1. In₃Zn₄La₂Mg [C222, no. 21], Ag-for-In substitution (4-fold site), 1 out of 9: GGA-PBEsol substitution energy 0.72 eV
2. InTiHf₂N [P4/mmm, no. 123]: r²SCAN computed gap between filled and empty levels 0.000 eV
3. ZnPd₂Pt₅ [I4/mmm, no. 139], Au-for-Pt substitution (next to 8 Pt and 4 Zn), 1 out of 25: DFT-LDA (remark: doubtful: it includes the strain energy of another functional's geometry) substitution energy 0.54 eV
4. V5Cr4Ni [P4/mmm], (110) surface, 8.2 Å film: vdW-DF3-opt2 work function 4.97 eV